Calculated properties

- AlH(dmap) adsorbed on Al/Ni-terminated NiAl(110), dmap: 1-dimethylamino-2-propoxide: optB88-vdW//rev-vdW-DF2 (remark: the same calculation in rev-vdW-DF2 missed its lab check) ΔEf (vs. Al(s), CH₄(g), H₂O(g), NH₃(g), H₂(g)) 1.32 eV
- F_O defect in a-Ga-Zn-O (Ga/Zn = 2/1), O site, originally CN = 3 with r(O–Ga) = 1.89, 1.93, 1.96 Å, EC − EF = 0, w.r.t. ½F₂ and ½O₂: HSE06 (relaxed in HSE06) (remark: a learned potential made the glass; not checked against measurements; one site in one model; includes a lasting rearrangement of the glass) formation energy of the defect in the -1 charge state -0.53 eV
- O interstitial in an amorphous In-Zn mixed oxide (In:Zn = 1:1 by moles of metal), peroxide dumbbell when relaxed at charge 0, O–Zn 2.12 Å and O–In 2.19 Å at one end, O–In 2.25/2.34/2.55 Å at the other, εF at CBM, vs. ½O₂: DFT (r2SCAN) (remark: a learned potential made the glass; not checked against measurements, and a related check on crystals missed; one site in one model) formation energy of the defect in the 0 charge state 0.47 eV
- atomic O adsorbed on Ru(0001) precovered with 13.8 O per nm², 1.02 nm² cell: r2SCAN+rVV10//rev-vdW-DF2 (remark: the same calculation in rev-vdW-DF2 missed its lab check on clean surfaces) formation energy ΔEf with respect to gaseous H₂O and H₂ 0.98 eV, adsorption energy relative to that on the clean surface (positive = destabilized) 1.70 eV